Simulation summary

r²SCAN gives an O atom (neighbours Ga at 1.94 Å (which has 3 O), Ga at 2.08 Å (5 O), In at 2.24 Å (6 O), In at 2.26 Å (6 O); 2.79 Å from the defect) at an O vacancy holding two H (charge +1; as H2; the missing O was bonded to 1 In and 2 Ga; nearest metals Ga at 1.8 Å, In at 2.1 Å, Ga at 3.0 Å, Ga at 3.0 Å and Ga at 3.2 Å) in a-InGaO (In:Ga = 1:1) (remark: not checked against measurements; a learned potential made the glass; it may ionize in a larger cell; this form is never the stable one in HSE06) an oxygen-17 isotropic hyperfine coupling (HFC) of -44.8 MHz, a ¹⁷O hyperfine coupling A<sub>xx</sub> (smallest-magnitude principal value) of -38.1 MHz, a ¹⁷O hyperfine coupling A<sub>yy</sub> (intermediate-magnitude principal value) of -38.3 MHz and a largest-magnitude principal value of the ¹⁷O hyperfine tensor of -58.1 MHz. PBEsol gives a Pt interstitial defect (Pt<sub>i</sub>) in monoclinic ordered Hf<sub>0.5</sub>Zr<sub>0.5</sub>O<sub>2</sub> [Pc] (ordered alloy, lowest-energy configuration along the migration path) (remark: a rival form or path lies close; not checked against measurements) an algebraically smallest eigenvalue of P<sub>ij</sub>, the elastic dipole tensor, in the +2 charge state with E<sub>F</sub> at the valence-band edge (positive if the crystal expands) of 18.4 eV, an intermediate principal double-force moment of the defect (elastic dipole, positive = expansive), charge +2, Fermi level at the top of the valence band of 21.6 eV and a highest principal component of the elastic dipole tensor, P<sub>max</sub> (charge state +2, Fermi level at the valence band maximum, positive for expansion of the host) of 39.1 eV. LAK on r²SCAN geometries gives a Zn atom (bonded to 5 O; to 4 O without the defect; 3.89 Å from the defect) at interstitial H (charge -1; as a hydroxyl; nearest metals Zn at 2.3 Å, Zn at 2.5 Å, In at 2.6 Å, In at 2.6 Å and In at 2.9 Å) in amorphous InGaZnO_x (In/Ga/Zn molar ratio 3/1/2) (remark: such values missed their lab check; a learned potential made the glass; it may ionize in a larger cell; metals trap two of the electrons, and in HSE06 such forms are almost never as stable as charge +1) a QCC C_Q for Zn-67 of -11.6 MHz. transition-state theory on HSE06-D3(BJ)//r²SCAN+rVV10 gives the reaction SiH2I2(g) → SiH2I* + I* (dissociative adsorption) at two neighbouring rebonded atoms at a step's foot (bare Si and bare Si) on Si(001)-(2×1):H surface with SB steps of the rebonded type, bare only at the reaction site (A = 4.73 nm² per surface cell) (remark: r2SCAN+rVV10 missed its lab check on barriers) a log10(rate/s⁻¹) per free site from the gas at 1 Torr, 1000 °C of 3.9, a log10 of the surface reaction rate constant in s⁻¹, starting from the adsorbed state, at 400 °C of 12.0, a log10 of the surface reaction rate constant in s⁻¹, starting from the adsorbed state, at 600 °C of 12.1, a log10 of the surface reaction rate constant in s⁻¹, starting from the adsorbed state, at 800 °C of 12.2 and a log10 of the surface reaction rate constant in s⁻¹, starting from the adsorbed state, at 1000 °C of 12.2. LAK on r²SCAN geometries gives an In atom (bonded to 5 O at 2.05 to 2.30 Å) in low-density non-crystalline InGaZnO<sub>4</sub> (mass density 5.53 g/cm³) (melt-quench model no. 6, without defects) (remark: such values missed their lab check, which had only other elements; a learned potential made the glass) a quadrupole coupling constant C_Q of ¹¹⁵In of 191 MHz. r²SCAN+rVV10 gives a free-standing (101) slab of tetragonal (P42/nmc) HfO<sub>2</sub> with 6 cation layers (Miller indices based on a 3.6 × 3.6 × 5.2 Å unit cell, unpassivated, 2 Dy_Hf + 1 V_O per 45 Å² cell, Dy in the surface cation layer) (remark: not checked against measurements; the doped film is only metastable) a solution energy (taking up bixbyite Dy2O3 and giving off monoclinic HfO2) of -0.875 eV per Dy and a vacuum-level step change ΔΔE_vac (doped minus undoped, dopant side minus opposite side) of -0.08 eV. optB88-vdW on rev-vdW-DF2 geometries predicts that an ordered monolayer of the sulfonic acid C18H38O3S (R-SO3H → RSO3* + H*, R = octadecyl, H* on a surface anion) on clean Cu<sub>2</sub>O(111) (coverage 4.84 molecules nm⁻², 3 per surface cell) (remark: not checked against measurements; a non-stoichiometric surface may be more stable; not every molecule is bonded to the surface; protons moved, so the layer isn't quite the equation's product; includes a rearrangement of the surface) has an energy change per molecule on reaction of the gas with the uncoated surface (negative if energy is released) of -3.77 eV. HSE06 gives cubic ScNi<sub>2</sub>In [Fm-3m] (remark: not checked against measurements; this method has a lower state, which isn't used) a combined area of the spin-up and spin-down Fermi surfaces of 33.7 Å⁻², a ⟨v<sub>F</sub>⟩ of 7.12 ×10⁵ m/s and a density of states at the Fermi level of 0.450 states/(eV atom). HSE06-D3(BJ)//r²SCAN+rVV10 gives the reaction O-SiMe2(NMe2)* + H2O → O-SiMe2(OH)* + HNMe2 (co-reactant's ligand exchange; following O-H* + SiMe2(NMe2)2 → O-SiMe2(NMe2)* + HNMe2; the grafted Si is bonded to one O of the surface) on amorphous SiO2 with 4.1 OH per nm² (1.45 nm² cell) (remark: r2SCAN+rVV10 missed its lab check on barriers; a higher saddle may lie on the way; one patch of a glass that a learned potential made; the saddle covers only a later part of the step) an activation barrier from the adsorbed state of 0.78 eV, a relative energy of the transition state (zero = separated reactants) of 0.21 eV, an E<sub>b</sub>,rev referenced to the adsorbed products of 0.94 eV and an overall energy barrier including desorption (largest rise from any state to a later one) of 0.81 eV. LDA predicts that an antiparallel HfS<sub>2</sub> homobilayer with the stacking sequence AbC CbA (ε<sub>xx</sub> = ε<sub>yy</sub> = -4%, atomic planes listed from the bottom, A/B/C for anions and a/b/c for cations) (remark: not checked against measurements) has an energy measured from that of the AbC AcB stacking sequence of 50.95 meV per unit cell and an interlayer distance between facing atomic planes of 3.316 angstrom. transition-state theory on optB88-vdW//r²SCAN+rVV10 predicts that tricarbonyl(trimethylenemethane)ruthenium adsorbed on a full inhibitor layer of butanethiol (bound by BuSH → C4H9S* + ½ H2; 6.1 per nm²), less one molecule per cell, on bare Co(0001) (1.47 nm² cell) (remark: not checked against measurements; with estimated vibrations) has a 150 °C rate constant for desorption as the intact molecule, as log10(k/s⁻¹) of 12.9. LC-ωPBE-D3(BJ)/SMD//B3LYP-D4 gives the aqueous reaction H2O + SiF(OH)2(SiH3) → SiF(OH)3 + SiH4 (undissociated molecules at 1 mol/L in pure water, no explicit solvent) (remark: checked against only a few measurements) a reaction Gibbs energy Δ<sub>r</sub>G at 25 °C of -114.3 kJ/mol.